Simulation summary

| compound | space group | method | formation energy from the elements [eV atom⁻¹] | experiment |
|---|---|---|---|---|
| MgZr2Ge2 | P4/mbm | r2SCAN | -0.67 | - |
| Mg2Rh5SiB2 | P4/mbm | r2SCAN | -0.75 | - |
| SrNbH5 | Pnnm | r2SCAN | -0.44 | - |
| IrPtGe2 | P21/m | r2SCAN | -0.45 | - |
| SnPO4 | P21/c | r2SCAN | -2.13 | - |
| LaRu2Si | Cmcm | r2SCAN | -0.64 | - |
| Y2Ir5SnSi2 | P4/mbm | r2SCAN | -0.89 | - |
| AgBiVO5 | P-1 | r2SCAN | -1.57 | - |
| La2TaIr4Ge3 | P-4m2 | r2SCAN | -0.84 | - |
| Mg2AuAl3 | P63/mmc | r2SCAN | -0.27 | - |
| Mg6Rh2Pd | P-3m1 | r2SCAN | -0.44 | - |
| Rb5TlI6 | C2/m | r²SCAN+rVV10 | -1.54 | - |
| KTlUCl6 | P-31c | r²SCAN+U | -1.95 | - |
| Rb3Pu2O7 | I4/mmm | r2SCAN | -2.54 | - |
| FrSn5Cl11 | C2/m | r²SCAN+rVV10 | -1.30 | - |
| SrScAu2 | Fm-3m | r2SCAN | -0.61 | - |
| BaCoRhGe2 | I-4m2 | r2SCAN | -0.55 | - |
| MnCuAuGa | F-43m | r2SCAN | -0.16 | - |
| Ag14AuTe | Amm2 | r2SCAN | 0.03 | - |
| CuSbBO5 | C2/c | r²SCAN+U | -1.68 | - |
| C14H28Li4O20 | P-1 | r²SCAN+rVV10 | -0.98 | - |
| Y4AuZn2Al | R-3m | r2SCAN | -0.54 | - |
| Ba2MgPt4Ga3 | P-4m2 | r2SCAN | -0.86 | - |
| Ba2Au4GaGe3 | P-4m2 | r2SCAN | -0.56 | - |
| Ca2MgMn2O8·2H2O | P-1 | r²SCAN+U | -1.97 | - |
| half-Heusler HfRhAs | F-43m | r2SCAN | -1.07 | - |
| Pu2Br4F | R-3m | r²SCAN+rVV10 | -2.33 | - |
| Rb3Ac3UTe8 | R-3m | r²SCAN+rVV10 | -1.57 | - |
| CuAsTeO6 | P-31c | r²SCAN+U | -1.08 | - |
| TaPdCu | P-6m2 | r2SCAN | -0.15 | - |
| RbScPuCl6 | P-31c | r²SCAN+rVV10 | -2.40 | - |
| Cs2CO3 | P63/mmc | r2SCAN | -1.87 | Cs2CO3 (P21/c): formation enthalpy = -274.2 kcal/mol (298 K) |